DFT results

1. bare Ru(0001) surface, reaction Ru(PhEt)(Et-chd) → Ru(PhEt)* + Et-chd* (Ru(PhEt)(Et-chd) = (1-ethyl-1,4-cyclohexadiene)(ethylbenzene)ruthenium) at a full inhibitor layer of butylphosphonic acid (bound by BuPO3H2 → PC4H10O3* + ½ H2; 5.7 per nm²), in-plane cell area 1.57 nm², pressure of the gas 10 Pa: transition-state theory on r2SCAN+rVV10 (remark: not checked against measurements; a surface atom is drawn up, over an unknown barrier; crowded by its periodic images; from a constrained structure, not a true saddle; its electronic state is in doubt; the reference layer relaxed to a lower form; with estimated vibrations) log10 of the prefactor of the reaction from the adsorbed state in s⁻¹ (250 °C) 15.0, log10 of the rate constant of the reaction from the adsorbed state in s⁻¹ (250 °C) -56.6
2. the gas-phase dissociation GaHF2 → GaF2 + H: CCSD(T)//ωB97X-D3(BJ) (remark: not checked against measurements) bond dissociation energy at 0 K 3.46 eV
3. reaction Ti(CH3CH(CH3)O)2(NH2)* + H* → Ti(CH3CH(CH3)O)(NH2)* + CH3CH(CH3)OH* on N/Ti-terminated TiN(100): r2SCAN+rVV10//rev-vdW-DF2 (remark: the same calculation in rev-vdW-DF2 missed its lab check; the saddle is only one stage's, and another may be higher; DFT didn't follow the whole path) activation barrier from the separately adsorbed reactants 1.73 eV
4. (0001) Al<sub>5</sub>W surface (P6<sub>3</sub>22), outer planes as cut: Al3/Al2W/Al3/Al2W at depths of 0.0/2.2/4.4/6.6 Å: rev-vdW-DF2 (remark: not checked against measurements) work function 4.47 eV
5. C15 Ir<sub>2</sub>Sc, DFT-r2SCAN optimised crystal structure: r2SCAN (remark: the lattice has imaginary phonons at 295 K in one or more functionals) product ρλ of resistivity and mean free path (constant mean free path) 19.7 ×10⁻¹⁶ Ω m²
6. aqueous cleavage of the Si-O bond of Si(OH)3-OAs(OH)2 (a cluster model of arsenic-doped oxide) by HF with H3O⁺, 1 M pre-complexed etchant, +3 explicit H2O, associative route: ωB97M-V/C-PCM//B3LYP-D4 (remark: this method missed its lab check) Gibbs energy of the reactant complex relative to the separated reactants (25 °C) 12.7 kJ/mol, Gibbs energy of the first transition state relative to the separated reactants (Si-F forms and H transfer, 25 °C) 52.2 kJ/mol, Gibbs energy of the first intermediate relative to the separated reactants (adduct, 25 °C) 10.3 kJ/mol, Gibbs energy of the second transition state relative to the separated reactants (2 H transfers, 25 °C) 50.4 kJ/mol, Gibbs energy of the second intermediate relative to the separated reactants (adduct, 25 °C) 38.3 kJ/mol, Gibbs energy of the third intermediate relative to the separated reactants (adduct, 25 °C) 25.0 kJ/mol
7. gaseous WI3: r2SCAN-D4//PBE0-D3(BJ) energy of the broken-symmetry doublet relative to the quartet 47.0 kJ/mol
8. NbPd<sub>2</sub> (Immm): LAK (remark: not checked against measurements) Fermi surface area summed over both spins 35.6 Å⁻², mean Fermi velocity 6.34 ×10⁵ m/s, density of states at the Fermi level 0.568 states/(eV atom)
9. gaseous Ir(Me-amd)(CO)2, Me-amd: N,N'-dimethylacetamidinato: PBE0-D3(BJ) dipole moment 5.13 D, HOMO energy -5.95 eV, theoretical HOMO-LUMO gap 4.58 eV, zero-point energy 392.1 kJ/mol, standard entropy at 298 K 492 J/(mol K), harmonic wavenumber of the strongest infrared band 2081 cm-1
10. amorphous indium gallium zinc oxide with an atomic ratio of In:Ga:Zn = 5:1:3, Zn atom (bonded to 5 O; 3.13 Å from the defect) at interstitial H (charge -1; as H on metal; nearest metals Zn at 1.7 Å, In at 1.9 Å, In at 2.9 Å, Zn at 3.1 Å and In at 3.5 Å): r2SCAN (remark: not checked against measurements; a learned potential made the glass; usually not the lowest form at this charge; includes a lasting rearrangement of the glass; without the cell's charged background, about 0.2 eV higher per unit of positive charge; with the core hole its sign may differ) initial-state Zn 1s binding-energy shift (relative to its element's mean in the defect-free film) -0.22 eV, initial-state Zn 1s binding-energy shift (relative to the same atom without the defect) 0.34 eV
11. gaseous ZrF3Cl, name: chlorotrifluorozirconium: B2GP-PLYP-D3(BJ)//ωB97X-D3(BJ) (remark: not checked against measurements) adiabatic ionization energy 11.85 eV, adiabatic electron affinity 0.84 eV, anion vertical detachment energy 2.00 eV
12. gaseous MnOCl2, name: dichlorooxomanganese: ωB97M-V//ωB97X-D3(BJ) (remark: spin-contaminated) change in the cation's energy on relaxing from the neutral's geometry (the cation is rearranged) -0.79 eV, change in the anion's energy on relaxing from the neutral's geometry -0.61 eV
13. Cl/Si(100)-(2×1) at one Cl per dimer atom, reaction Cl* + GeH4 → H* + GeH3Cl, surface cell area 1.18 nm²: ωB97M-V//r2SCAN+rVV10 (remark: r2SCAN+rVV10 missed its lab check on barriers) activation barrier (from the adsorbed state) 1.70 eV, transition-state energy (relative to the separated reactants) 1.54 eV
14. InGaZnO4 (P2/m), Se on O's site, Ga and Zn ordered in rows, charge +1, spin 1/2, on the O site with 2 Ga and 2 Zn at a mean 2.03 Å, about Cs symmetry: DD-PBE0 on HSE06 geometries (remark: this charge is never the stable one) net spin on all the Ga atoms -0.01 electrons, net spin on all the In atoms 0.00 electrons, net spin on all the O atoms 0.39 electrons, net spin on all the Se atoms 0.56 electrons, net spin on all the Zn atoms 0.06 electrons
15. otherwise clean Si(001)-2×1 with one P atom replacing the atom at the nearest equivalent top site not bonded to the site, reaction SiH2* → SiH* + H* (decomposition of an adsorbed fragment; the group's H moves to a surface Si atom that is bonded to its site) bridging neighbouring atoms of two dimers in one row (Si and Si), 2.36 nm² supercell: rev-vdW-DF2//r2SCAN+rVV10 (remark: not checked against measurements) reaction energy (to the product, at the best site found) -0.51 eV
16. amorphous indium gallium zinc oxide with an atomic ratio of In:Ga:Zn = 2:1:3, Zn atom (bonded to 5 O; 3.02 Å from the defect) at an O vacancy holding one H (charge +1; as H on metal; the missing O was bonded to 1 In and 2 Zn; nearest metals Zn at 2.0 Å, Zn at 2.2 Å, In at 2.5 Å, Zn at 3.0 Å and In at 3.1 Å): HSE06 on r2SCAN geometries (remark: such values missed their lab check; a learned potential made the glass) quadrupole coupling C_Q of ⁶⁷Zn -21.7 MHz
17. non-crystalline SiO<sub>2</sub>, one Ar atom, at rest in the lowest-energy site of one cell, centered 3.38 Å from the nearest atom of the pristine glass, shortest contact Ar–O 3.40 Å: r2SCAN+rVV10 (remark: a learned potential made the glass) Bader charge of Ar 0.00 e, largest displacement of an atom of the glass 0.03 Å, strain energy of the glass 0.00 eV
18. amorphous In-Ga-Zn oxide (In:Ga:Zn = 1:3:6), Zn atom (bonded to 4 O at 1.93 to 2.04 Å), defect-free, quenched sample 1: r2SCAN with semicore states (remark: such values missed their lab check; a learned potential made the glass) quadrupole coupling C_Q of ⁶⁷Zn -16.9 MHz
19. second transition structure along the aqueous pathway for H<sub>3</sub>O⁺-assisted B–O scission by HF in B<sub>2</sub>O<sub>3</sub> modeled as a B(OH)<sub>2</sub>-OB(OH)<sub>2</sub> cluster, 3 further explicit waters, etchant at 1 mol/L, its parts already together, associative path; at this point: 2 H transfers: B3LYP-D4/C-PCM B-O distance (bond to the leaving group) 1.561 Å, magnitude of the imaginary frequency 422 cm-1
20. HCl on the (111) surface of iridium precovered with 6.8 chlorine atoms per nm², supercell area of 1.03 nm²: rev-vdW-DF2 (remark: an adsorbed state may be short-lived) Cl-H bond length within the adsorbate 1.31 Å
21. bare Cu(111) surface, reaction 2 CH3SO3* → C2H6SO3* + SO3* at a full inhibitor layer of methanesulfonic acid (bound by MeSO3H → CH3SO3* + ½ H2; 5.4 per nm²), surface cell area 1.48 nm²: r2SCAN+rVV10 (remark: this method missed its lab check on layers' densities and losses; other bonds change too; the products may lie far above their lowest places) reaction energy (to the adsorbed products) 1.25 eV
22. the third transition state in the aqueous cleavage of the Si-O bond of SiF3-OAs(OH)2 (a cluster model of arsenic-doped oxide) by HF, 3 further explicit waters, etchant at 1 mol/L, associative path; at this point: H transfer: ωB97M-V/SMD//B3LYP-D4 Si-O Wiberg bond order (bond to the leaving group) 0.49, intrinsic atomic orbital charge on the central Si 1.98 e, intrinsic atomic orbital charge on the leaving O -0.84 e
23. t-zirconium(IV) oxide, Ti interstitial defect (Ti<sub>i</sub>): HSE06 (remark: this charge state isn't settled) distance from the Ti atom to its nearest neighbour, O (charge +4) 1.89 Å, distance from the Ti atom to its nearest neighbour, O (charge +2) 2.08 Å, distance from the Ti atom to its nearest neighbour, O (charge +1) 2.13 Å, distance from the Ti atom to its nearest neighbour, O (charge 0) 2.14 Å
24. amorphous indium gallium zinc oxide with an atomic ratio of In:Ga:Zn = 1:1:2, O atom (neighbours Ga at 1.91 Å (which has 4 O), Zn at 1.98 Å (4 O), Zn at 2.11 Å (4 O), In at 2.45 Å (6 O), Zn at 2.45 Å (4 O)), lower-energy rearrangement of defect-free quenched sample 3, with a broadening of 1 eV, photon energies calibrated to the peak measured for ZnO: r2SCAN with a full core hole (remark: not checked against measurements; a learned potential made the glass) peak cross-section of the O K-edge absorption (1st of 2 peaks) 1.06 Mb, peak cross-section of the O K-edge absorption (2nd of 2 peaks) 1.03 Mb
25. bixbyite In2O3 (Ia-3), Fe on In's site, S6-symmetric In site, charge +2, 3 unpaired electrons, no free-carrier scattering: PBEsol (partly with r2SCAN force constants) + T-matrix and Boltzmann transport (remark: the same calculation in r2SCAN missed its lab check on dopants that give free carriers; the defect's scattering is probably a little low; leaves out scattering by the defect's spin or reorientation; the change in the bonds probably reaches beyond the atoms calculated) lattice thermal conductivity at 300 K (1e17 defects/cm³) 12.8 W/(m K), lattice thermal conductivity at 300 K (1e18 defects/cm³) 12.8 W/(m K), lattice thermal conductivity at 300 K (1e19 defects/cm³) 12.6 W/(m K), lattice thermal conductivity at 300 K (1e20 defects/cm³) 11.3 W/(m K), lattice thermal conductivity at 300 K (1e21 defects/cm³) 7.36 W/(m K)
26. the gas-phase ion-pair formation e⁻ + OSiMe3 → SiMe3⁺ + O⁻ + e⁻, parent molecule: trimethylsiloxyl radical: B2GP-PLYP-D3(BJ)//ωB97X-D3(BJ) (remark: not checked against measurements) thermochemical threshold energy at 0 K 9.64 eV
27. CH<sub>2</sub>OH* → CH<sub>2</sub>* + OH* on Al/Ni-terminated NiAl(110): optB88-vdW//rev-vdW-DF2 (remark: not checked against measurements) reaction energy (each species adsorbed separately) -0.57 eV
28. surface reaction CH<sub>3</sub>C(ads) + O(ads) → CH<sub>2</sub>C(ads) + OH(ads) on Mo(111): optB88-vdW//rev-vdW-DF2 (remark: not checked against measurements) reaction energy (each species adsorbed separately) 0.31 eV
29. Si adatom on Si-terminated A15 Mo3Si(111), unreconstructed surface, lowest-energy termination: PBEsol (remark: the same calculation in r2SCAN missed its lab check on pure metals' adatoms; a lower path may exist; this ideal face wouldn't be stable in equilibrium) migration barrier 1.34 eV
30. Sr-Hf co-doped wurtzite GaN with 4.17% Sr and 4.17% Hf on the cation sites, cell and ions relaxed to zero stress, single Ga<sub>44</sub>Sr<sub>2</sub>Hf<sub>2</sub>N<sub>48</sub> SQS cell: HSE06 (remark: the same calculation in r2SCAN+rVV10 missed its lab check) optical permittivity perpendicular to c 5.23, optical permittivity along c 5.39
31. gaseous CoCl2(C2H4), name: dichloro(ethylene)cobalt: CCSD(T)//ωB97X-D3(BJ) (remark: not checked against measurements) vertical ionization energy 9.63 eV, vertical electron affinity 2.03 eV
32. amorphous Ga<sub>2</sub>O<sub>3</sub> (a-Ga<sub>2</sub>O<sub>3</sub>), O atom (bonded to 3 Ga; 2.67 Å from the defect) at an O vacancy holding two H (charge 0; as two H on metals; the missing O was bonded to 3 Ga; nearest metals Ga at 1.6 Å, Ga at 1.8 Å, Ga at 2.7 Å, Ga at 2.8 Å and Ga at 3.4 Å): HSE06 on r2SCAN geometries (remark: such values missed their lab check; a learned potential made the glass) quadrupole coupling C_Q of ¹⁷O 4.86 MHz